Crystal; Symmetry; System; Method; Result
TaSSe; -; 2D slab; PBE+D3(BJ); density of electronic states g(E) within roughly 0.2 eV on either side of the Fermi level 0.796 states/eV per atom
Sn₂Pd₂AuCuAg₂; Pm, no. 6; superlattice, 2/2 stacking; AM05; density of electronic states g(E) within roughly 0.4 eV on either side of the Fermi level 0.354 states/eV per atom
Mo₄WTa; Cmmm, no. 65; superlattice, 1/1 stacking; EAM (force field); "Hill-averaged shear modulus GH 117.0 GPa; E_Hill 305.6 GPa; νH 0.306; speed of sound (longitudinal, polycrystalline) 5.684 km s⁻¹; transverse acoustic velocity vT in polycrystalline form 3.008 km s⁻¹; θD^el 397.1 K"
ScSbTe₃; -; 2D slab, two monolayers in the same orientation, tellurium above antimony; PET-MAD-S 1.6+D3(BJ) (machine-learned potential); bilayer binding energy 0.377 J m⁻²
NiPdPtCo; Pmmm, no. 47; -; r2SCAN+rVV10; theoretical bandgap 0.0 eV
LaScTa2O8; I-4; -; DFT-PBEsol; volume 12 Å³/atom
CuPtRuTi; Pmmm, no. 47; -; DFT-PBEsol; formation enthalpy -0.5 eV atom⁻¹
W₂Al; Fmmm, no. 69; -; DFT-PBEsol; formation enthalpy 0.0 eV atom⁻¹